DFT results

compound; symmetry; functional; remark; mean first-shell distance at the Pb site [Å]
Pb2SeCTe5; P3m1; rev-vdW-DF2; doubtful: the result may have an error that comes from the set-up or the analysis; 3.187
Pb2STe; Pm; PBE; -; 2.837
Pb9Si2C5; Pm; PBEsol; -; 2.942
Pb₃Si₅C₄Ge₄; Pm; PBEsol; -; 2.371
Pb3C5; Cm; rev-vdW-DF2; -; 2.539
PbMgZnN₂; P2/c; PBE; -; 2.933
GePb3C3Sn; Pm; PBEsol; -; 2.337